First-principles data

CuAl (C2/m)
functional: DFT (r2SCAN)
density of states within about 0.2 eV of the Fermi level: 0.303 states/eV per atom